Crystal	Case	Functional	Remark	Areal density of Hf(film)–Hf(electrode) contacts [per nm²]	Closest-contact distance d_min from film-side Hf to electrode-side Hf [angstrom]	Mean separation of contacting Hf atoms, one in the film and one in the electrode [angstrom]
a shorted capacitor of polar (Pca21) Hf0.5Zr0.5O2 (001) between HfN(110) electrodes	8 cation planes thick, ordered alloy, rock-salt HfN strained to fit the film, abrupt single-domain model, polarization counted from cubic fluorite, at the interface that the polarization points toward	r2SCAN+rVV10	not checked against measurements; the electrode is strained by up to 5.1%; the film reconstructed here	11.4	3.05	3.41